Computed values

compound  symmetry  functional  bulk resistivity at room temperature [uOhm cm]
ScHfN2  P4/mmm  r²SCAN  10.0